RPBE predicts that a 5-atom Co cluster on Ti(0001) (lowest form found, unreacted with the surface) (remark: the same calculation in r2SCAN+rVV10 missed its lab check; a larger cell may hold a lower, longer shape; the slab's magnetism may be an artefact; its magnetic state differs between methods) has an E_b/n relative to isolated adatoms (positive = attractive) of 0.08 eV, an adatom detachment energy (one atom, final state an isolated adatom) of 0.10 eV, an E/atom above the bulk metal of -0.05 eV, a per-atom atomisation energy of the adsorbed cluster into gas-phase atoms, leaving the clean slab of 4.40 eV and a splitting energy into 3-atom + 2-atom adsorbed clusters of 0.22 eV.

ωB97X-D3(BJ) predicts that the gas-phase adduct of IrCl3 with CH3OH preceding protonolysis to Ir(CH3O)Cl2 and HCl (triplet multiplicity) has a distance between the H and Cl atoms that become bonded in the reaction of 2.48 Å and a Mayer bond order of the new H–Cl bond made by the reaction of 0.06.

PBEsol + Boltzmann transport with a constant relaxation time predicts that NbNiP (niobium nickel phosphide) [Pnma] (r2SCAN cell and atomic positions, with c > a > b) (remark: the same calculation in r2SCAN missed its lab check on Hall coefficients for a constant mean free path; the mean Hall coefficient's sign depends on the scattering that is assumed) has an ordinary R_H (B ∥ a, B → 0, 295 K) of 4.60 ×10⁻¹⁰ m³/C, an ordinary R_H at 295 K (H ∥ b, low-field limit, negative if electron-like) of 8.59 ×10⁻¹⁰ m³/C, an ordinary part of the weak-field Hall coefficient at 295 K for H//c (R_H < 0 if electron-like) of -25.4 ×10⁻¹⁰ m³/C and an ordinary ⟨R_H⟩ (295 K, B → 0, orientation average) of -4.08 ×10⁻¹⁰ m³/C.

r2SCAN+rVV10 gives one Ar atom on free-standing monolayer h-BN with a six-atom hole (one ring) whose 6 rim atoms each carry one H a ΔE_ZPE from the free gas to the transition state for permeation of 0.026 eV.

r²SCAN gives a Ga atom (bonded to 5 O; to 4 O without the defect; 3.21 Å from the defect) at an O vacancy holding one H (charge -1; as H on metal; the missing O was bonded to 1 In, 1 Ga and 1 Zn; nearest metals In at 1.5 Å, Ga at 1.6 Å, Ga at 2.6 Å, Ga at 3.5 Å and Ga at 3.6 Å) in glassy InGaZnO4 (remark: not checked against measurements; a learned potential made the glass; the structure isn't a minimum in HSE06; metals trap two of the electrons, and in HSE06 such forms are almost never as stable as charge +1; without the cell's charged background, about 0.2 eV higher per unit of positive charge; with the core hole its sign may differ) a Ga 1s binding energy shift without final-state effects, relative to the Ga average in the defect-free film of -0.50 eV and a Ga 1s binding energy shift without final-state effects, relative to the same atom in the absence of the defect of -0.58 eV.

PBEsol + Boltzmann transport with a constant mean free path predicts that HP-LaPtSn (relaxed using the r2SCAN functional) (remark: the same calculation in r2SCAN missed its lab check; the mean Hall coefficient's sign depends on the scattering that is assumed; so anisotropic that a polycrystal's value can lie far from the mean) has an ordinary R_H (B ∥ a, B → 0, 295 K) of -1.05 ×10⁻¹⁰ m³/C, an ordinary part of the weak-field Hall coefficient at 295 K for H//c (R_H < 0 if electron-like) of -20.7 ×10⁻¹⁰ m³/C and an ordinary ⟨R_H⟩ (295 K, B → 0, orientation average) of -7.59 ×10⁻¹⁰ m³/C.

As measured, MoSi2 (I4/mmm) has a work function of 4.73 eV. optB88-vdW//rev-vdW-DF2 gives the (001) surface of MoSi2 (molybdenum silicide) [I4/mmm] (outer planes as cut: Si/Si/Mo/Si at depths of 0.0/1.3/2.6/3.9 Å, axes: 3.2 × 3.2 × 7.9 Å) (remark: not checked against measurements) a WF of 5.33 eV.

rev-vdW-DF2 predicts that Al(CH3)2Cl adsorbed on Al-terminated θ-CuAl2(001) precovered with 6.8 CH3 per nm² (1.46 nm² cell) (remark: a rough estimate, and no saddle) has a penetration barrier through the adlayer, relative to the gas-phase molecule of 0.18 eV.

DD-RSH-CAM predicts that an As-for-W substitution in 2H-WS2 [P6_3/mmc] (remark: a further charge may be stable; this method missed its lab check) has a highest stable defect charge state of 0.00 e.

PBEsol (partly with r2SCAN force constants) + T-matrix and Boltzmann transport predicts that a Cu interstitial in cubic diamond (C) (net charge +1 per defect, number density 1 x 10^20/cm^3, scattering by free charge carriers excluded) (remark: the same calculation in r2SCAN missed its lab check on dopants that give free carriers; from a small supercell, whose images affect the defect strongly; rough, as a distortion around the defect is nearly unstable) has an average phonon-defect scattering rate at 4 THz due to force-constant changes only of 2400 ns⁻¹, an average phonon-defect scattering rate at 6 THz due to force-constant changes only of 290 ns⁻¹, an average phonon-defect scattering rate at 8 THz due to force-constant changes only of 180 ns⁻¹, an average phonon-defect scattering rate at 12 THz due to force-constant changes only of 130 ns⁻¹, an average phonon-defect scattering rate at 16 THz due to force-constant changes only of 230 ns⁻¹ and an average phonon-defect scattering rate at 24 THz due to force-constant changes only of 240 ns⁻¹.

RPBE//rev-vdW-DF2 gives splitting of RhH(PF3)4* into co-products RhH(PF3)3* and PF3* on the (111) face of rhodium (remark: an adsorbed state has a lower form, perhaps behind a barrier; no saddle was found on the path; the reactant is unbound in this method, so this means little) an activation energy along the proposed path, from the adsorbed reactant of 0.00 eV.

r2SCAN+rVV10 gives a Pca2_1 ZrO2 (001) slab in vacuum (6 cation layers) ([001] polar axis, two-sided H2O adsorption, 2 per side per 27 Å² cell, sides defined by the as-cut polarization) (remark: not checked against measurements) a parent bulk phase energy with the monoclinic (P21/c) bulk set to zero of 34.8 meV per cation.

B2GP-PLYP-D3(BJ)//ωB97X-D3(BJ) gives Te(CF3)⁺ formation from gas-phase Te(CF3)Cl (e⁻ + Te(CF3)Cl → Te(CF3)⁺ + Cl + 2e⁻) (remark: not checked against measurements) a minimum energy thermochemically required for the reaction at 0 K of 11.69 eV.

r2SCAN+rVV10 predicts that the reaction Si-N + H2 → Si-H + H-N of one molecule with one Si-N bond in Si2N2O with an amorphous structure (breaking one 1.77 Å bond, chosen for its low saddle-point energy, between an attacked Si with 4 N ligands and a leaving N linking 3 Si at 120° and 132° to the bond) (remark: this method missed its lab check on reaction energies; a learned potential made the glass) has a Δ_rE relative to the infinitely separated molecule and glass, negative if exoergic of 0.38 eV.

r2SCAN on HSE06 geometries gives a Mg-for-Ga substitution in GaN (gallium nitride) (charge 0, spin 1/2, about C1 symmetry, nucleus: Ga with 4 N at 1.91 to 1.96 Å, 1.91 Å from the atom with the most spin, mean of 2 alike, the lower in isotropic coupling's size of 2 such) (remark: may not be the lowest state of this charge; the cell is far too small for this state) a ⁶⁹Ga quadrupolar coupling constant C_Q of -11.3 MHz and a net spin within the atom's Voronoi cell of -0.001 electrons.

a collision-limit estimate on r2SCAN-D4//PBE0-D3(BJ) with Lindemann falloff gives the gas-phase reaction SiFI3 → SiFI2 + I (remark: not checked against measurements) a decadic logarithm of the maximum rate coefficient in s⁻¹ at 300 °C in 100 Pa of N2 of -9.6.

RPBE + defect scattering theory predicts that a S interstitial in Mo [Im-3m] has a residual resistivity increase per at.% of defects, dilute limit of 11.2 μΩ cm per at.%.

r2SCAN+rVV10 predicts that initially clean bixbyite Y2O3(111) with 4.6 O atoms per nm² each replaced by 2 Cl (1.94 nm² surface cell) (remark: a rebuilt layer, which a real surface needn't reach; from a provisional projection) has an arithmetic mean of the Cl-Y ICOHP over added Cl atoms bonded to 3 Y of -2.44 eV and a mean ICOBI per Cl–Y bond, added Cl with 3 Y neighbors of 0.35.

transition-state theory on optB88-vdW//r2SCAN+rVV10 gives the reaction [C2H3O2]* + Ru(dmpd)2 → dmpd* + [C2H3O2]Ru(dmpd) (Ru(dmpd)2 = bis(2,4-dimethylpentadienyl)ruthenium) at a full inhibitor layer of acetic acid (bound by AcOH + OH* → C2H3O2* + H2O; 0.7 per nm²) on amorphous SiO2 with a methylated surface, used as a model of SiOCH, having 2.8 Si-CH3 and 1.4 OH per square nanometer (1.45 nm² slab cell, gas phase at 10 Pa) (remark: not checked against measurements; a higher saddle may lie on the way; a spectator ligand has slipped on or left its metal; from a constrained structure, not a true saddle; one patch of a glass that a learned potential made; the slab may have a lower form; with estimated vibrations) a log10 of the surface reaction rate constant relative to the adsorbed state, k in s⁻¹, T = 250 °C of -19.5.

r2SCAN+rVV10 predicts that H_Se in free-standing monolayer GaSe (remark: a lower bound, as the guest's own compounds aren't counted; not checked against measurements) has an E_f (q = 0, Ga-rich, μ_H from H2 gas) of 1.93 eV and an E_f (q = 0, Se-rich, μ_H from H2 gas) of 3.19 eV.

PBEsol on r2SCAN+rVV10 geometries predicts that Y in place of Hf paired with a vacancy of O at the 180° domain wall on (100) in polar orthorhombic (Pca21) Hf0.5Zr0.5O2 (with the tetragonal pattern reversed and the polar layers in register, cations ordered in planes that alternate along c, charge +1, defect at (0, 0, 0) and (-0.25, -0.25, -0.25) of the non-polar parent's cell, 3-fold O site, one defect per 51 Å² of wall) (remark: not checked against measurements; uncorrected for its images' field, which can attract the wall; the defect changes its form as the wall passes) has an absolute difference in defect energy between the two domains of 0.698 eV.

r²SCAN gives a Zn atom (bonded to 4 O; 2.59 Å from the defect) at interstitial H (charge +1; as a hydroxyl; nearest metals Ga at 2.4 Å, Zn at 2.5 Å, Zn at 2.6 Å, Zn at 2.8 Å and Ga at 2.9 Å) in amorphous indium gallium zinc oxide with an atomic ratio of In:Ga:Zn = 1:1:2 (remark: not checked against measurements; a learned potential made the glass; without the cell's charged background, about 0.2 eV higher per unit of positive charge; with the core hole its sign may differ) a Zn 1s binding energy shift without final-state effects, relative to the Zn average in the defect-free film of 0.45 eV and a Zn 1s binding energy shift without final-state effects, relative to the same atom in the absence of the defect of 0.44 eV.

LDA on r2SCAN+rVV10 geometries gives the (31-40) 180° domain wall in wurtzite AlN (kinked IDB*, kink spacing 3½ cells, migrating by kink motion, +4% biaxial strain perpendicular to the polar axis) (remark: not checked against measurements) a domain wall formation energy per unit area of 233.9 mJ/m² and an activation energy per unit area for moving the entire domain wall one step of 85.9 mJ/m².

r²SCAN gives an In atom (bonded to 4 O; to 5 O without the defect; 2.49 Å from the defect) at an O vacancy (charge +2; the missing O was bonded to 1 In and 2 Ga; nearest metals Ga at 2.3 Å, In at 2.5 Å, Ga at 2.6 Å, In at 3.1 Å and In at 3.6 Å) in amorphous indium gallium zinc oxide with an atomic ratio of In:Ga:Zn = 2:1:1 (remark: such values missed their lab check, which had only other elements; a learned potential made the glass) a ¹¹⁵In quadrupolar coupling constant C_Q of -165 MHz and an EFG tensor asymmetry of 0.10.

scalar-relativistic Hartree-Fock gives a two-atom system of uncharged Ne and Rh in free space (lowest state found, E(AB) − E(A) − E(B)) (remark: not checked against measurements) a two-body interaction energy at 0.5 Å separation of 893.1 eV, a two-body interaction energy at 0.6 Å separation of 486.9 eV, a two-body interaction energy at 0.7 Å separation of 284.0 eV, a two-body interaction energy at 0.8 Å separation of 176.4 eV, a two-body interaction energy at 0.9 Å separation of 112.9 eV and a two-body interaction energy at 1 Å separation of 73.43 eV.

r2SCAN with spin–orbit coupling gives Pd2In3 intermetallic [P-3m1] (relaxed using the r2SCAN functional) an average Fermi velocity of 10.1 ×10⁵ m/s.

r²SCAN gives a Ga atom (neighbours O at 1.81, 1.85 and 1.91 Å; H at 1.60 Å; nearest metal Ga at 2.89 Å; 1.6 Å from the defect) at an O vacancy holding one H (charge +1; as H on metal; the missing O was bonded to 1 In and 2 Ga; nearest metals Ga at 1.8 Å, In at 2.0 Å, Ga at 2.7 Å, Ga at 3.0 Å and In at 3.2 Å) in amorphous ternary oxide containing indium and gallium in a mole ratio of 1 to 1 (remark: such values missed their lab check; a learned potential made the glass) a NQCC C_Q for Ga-71 of -16.9 MHz and an EFG tensor asymmetry of 0.52.

r2SCAN+rVV10 gives polar o-Hf0.5Zr0.5O2 with 6.25% of the cations replaced by Ti (film orientation (111), biaxial strain -3%, one Hf15Zr15Ti2O64 SQS, switching path: uniform, polar ↔ spacer layer swap) a mean anion–cation relative displacement of 0.616 Å and a path-averaged effective charge of an anion of -1.97 e.

PBEsol gives the band of the twist of SiH2 bonded to C and Si (mixed with the rock of CH3 bonded to Si; one mode per cell) at the reacting site after the step SiH3CH3(g) → SiH2CH3* + H* (at an adatom and the nearest rest atom (bare Si and bare Si)) on clean Si(111)-2×2 with adatoms (cell area 1.5 nm²) (remark: not checked against measurements; the product may have lower forms; rough, from few k-points) an infrared band strength per cell, summed over the two in-plane axes of 2.0 km/mol.

harmonic transition-state theory on rev-vdW-DF2 gives the formation of Ir(CH3CH(CH2)CH3)(CO)3* and Al(CH3CH(CH2)CH3)2Cl* from Ir(CO)3* and Al(CH3CH(CH2)CH3)3Cl* on the Al/Ir-terminated IrAl(110) slab (remark: this method missed its lab check on barriers; a bond is so stretched that an adsorbate may be little more than its pieces; the barrier may be far too high, as the path may not begin at the reactant's lowest pose; the path may not begin at the reactant's pose) a log10 of the forward rate constant in site⁻¹ s⁻¹ at 200 °C and unit coverages of -2.6, a log10 of the forward rate constant in site⁻¹ s⁻¹ at 300 °C and unit coverages of -0.1 and a log10 of the forward rate constant in site⁻¹ s⁻¹ at 400 °C and unit coverages of 1.6.

transition-state theory on r2SCAN+rVV10 predicts that MoF6 adsorbed on a full inhibitor layer of bis(dimethylamino)dimethylsilane (bound by SiMe2(NMe2)2 → SiC4H12N* + C2H6N*; 1.3 per nm²), less one molecule per cell, on clean (110) surface of tungsten (1.48 nm² supercell) (remark: not checked against measurements; with estimated vibrations) has an activation energy of non-dissociative desorption at 400 °C (Arrhenius) of 3.84 eV, a base-10 logarithm of the Arrhenius A factor for non-dissociative desorption in s⁻¹ at 400 °C of 16.6, a log10 k_des (k_des in s⁻¹) for desorption of the intact molecule at 250 °C of -20.4, a log10 k_des (k_des in s⁻¹) for desorption of the intact molecule at 400 °C of -12.2 and a log10 k_des (k_des in s⁻¹) for desorption of the intact molecule at 550 °C of -7.0.

r²SCAN predicts that an O atom (bonded to 2 In, 1 Ga and 1 Zn at 1.91 to 2.28 Å) in amorphous indium gallium zinc oxide with an atomic ratio of In:Ga:Zn = 3:1:2 (defect-free, melt-quenched sample 3) (remark: such values missed their lab check; a learned potential made the glass) has a ¹⁷O quadrupole coupling C_Q (eQV_zz/h) of -1.26 MHz and an EFG tensor asymmetry of 0.86.